crystal & symmetry & case & functional & remark & result \\
\hline
Te substituting for Se in free-standing monolayer 1T-SnSe2 & - & - & dielectric-dependent range-separated hybrid r²SCAN & one charge is never the lowest in HSE06 (negative U); such values missed their lab check & transition level ε(+2/+1) measured from the VBM 0.54 eV; transition level ε(+2/+1) measured down from the CBM 1.82 eV; ε(+2/+1) vs. vacuum -6.50 eV \\
cubic Y2O3 & Ia-3 & B on O's site & G₀W₀@r²SCAN + r²SCAN relaxation energies & the host's gap may be too narrow; not converged with the cell's size; not checked against measurements & transition level ε(0/-1) measured from the VBM 4.70 eV \\
monoclinic zirconia & No. 14 & complex of interstitial hydrogen and an oxygen self-interstitial, in its lowest form at each charge & DD-r²SCAN & the pair may not be bound; not checked against measurements & transition level ε(-1/-3) measured from the VBM 5.02 eV; dε(-1/-3)/dP, referenced to the VBM 19 meV/GPa; pressure coefficient of EC − ε(-1/-3) -17 meV/GPa \\
alpha-quartz silica & - & phosphorus replacing oxygen, net spin 0 μB at charge +3 and 1 μB at charge +2 & r2SCAN & it has rearranged away from the named sites; one charge is never the lowest (negative U); an unsure charge correction; this method missed its lab check & transition level ε(+3/+2) measured from the VBM 0.27 eV; transition level ε(+3/+2) measured down from the CBM 6.34 eV \\
Cd substituting for Sn in free-standing monolayer 1T-SnS2 & - & - & dielectric-dependent range-separated hybrid r²SCAN & such values missed their lab check & transition level ε(+1/0) measured from the VBM 1.31 eV; transition level ε(+1/0) measured down from the CBM 2.28 eV; ε(+1/0) vs. vacuum -6.72 eV; transition level ε(0/-2) measured from the VBM 2.26 eV; transition level ε(0/-2) measured down from the CBM 1.33 eV; ε(0/-2) vs. vacuum -5.77 eV \\
tetragonal barium titanate & - & niobium replacing titanium & r²SCAN with HSE06 band edges + a hydrogenic model with r²SCAN's band mass & the perfect host is probably unstable at 0 K; less sure for a partly filled d or f shell; the host's gap is unsure; this method missed its lab check & transition level ε(+1/0) measured from the VBM 3.31 eV; transition level ε(+1/0) measured down from the CBM 0.00 eV \\
beta-silicon nitride & No. 176 & interstitial arsenic & G₀W₀@r²SCAN + r²SCAN relaxation energies & a lower state may be missing; a charge may not be stable; an unsure finite-size correction; the carriers may be the host's own; the host's gap may be too narrow; not converged with the cell's size; not checked against measurements & transition level ε(+3/+2) measured from the VBM 0.33 eV \\
B-tantalum pentoxide & - & rhodium replacing tantalum & r²SCAN with HSE06 band edges & not converged with the cell's size; a charge may not be stable; less sure for a partly filled d or f shell; the carriers may be the host's own; the host's gap is unsure & transition level ε(+4/+3) measured from the VBM 0.19 eV; transition level ε(+4/+3) measured down from the CBM 4.55 eV \\
alpha-alumina & - & lanthanum replacing aluminum & DD-RSH-CAM & less sure for a partly filled d or f shell; the host's gap may be too wide & transition level ε(+4/+2) measured from the VBM 0.79 eV; transition level ε(+4/+2) measured down from the CBM 9.19 eV \\
substrate-free 1L h-BN with one adsorbed Sc atom & - & - & r²SCAN+rVV10+SOC & such values missed their lab check & transition level ε(+2/+1) measured from the VBM -1.33 eV; ε(+2/+1) vs. vacuum -7.38 eV; transition level ε(+1/0) measured from the VBM 2.02 eV; ε(+1/0) vs. vacuum -4.02 eV \\
single Na impurity in porous organosilicate glass (SiCOH) with methyl groups numbering two-thirds of the Si atoms & - & mean over cells' lowest sites & r²SCAN+rVV10 on r²SCAN geometries & not checked against measurements; the glass is a bond-switching model & transition level ε(+1/0) measured from the VBM 5.15 eV \\
Pt adatom on a freestanding 1T-phase HfS2 monolayer & - & - & dielectric-dependent range-separated hybrid r²SCAN & depends on the cell's size; such values missed their lab check & transition level ε(0/-1) measured from the VBM 2.73 eV; transition level ε(0/-1) measured down from the CBM 0.33 eV; ε(0/-1) vs. vacuum -4.77 eV; transition level ε(-1/-2) measured from the VBM 3.16 eV; transition level ε(-1/-2) measured down from the CBM -0.10 eV; ε(-1/-2) vs. vacuum -4.34 eV \\